First-principles data

Crystal	Symmetry	System	Method	Remark	Result
Pb₃STe₂	C2/m	-	DFT (r2SCAN)	-	shear modulus (Hill average) 27.07 GPa; Young's modulus (Hill average) 68.02 GPa; Poisson's ratio (Hill average) 0.256; longitudinal speed of sound in a polycrystal 3.237 km/s; transverse speed of sound in a polycrystal 1.853 km/s; elastic Debye temperature 193.2 K
AuSn₅P₄ (100) surface	I4/mmm	d_slab = 7.8 Å	SG4	doubtful: it includes the strain energy of another functional's geometry	surface energy 0.64 J/m²